When a (110) slab of HgSb2 (~10 Å thick, outermost Sb replaced by Bi) is calculated with DFT-PBEsol, the mean density of states in a window of roughly ±0.2 eV centred on EF is 0.594 states/eV per atom.
When the (100) surface of SrRuIrSi2 (space group I-4m2) (12.5 Å thick film) is calculated with hybrid DFT (HSE06), the mean density of states in a window of roughly ±0.2 eV centred on EF is 0.360 states/eV per atom.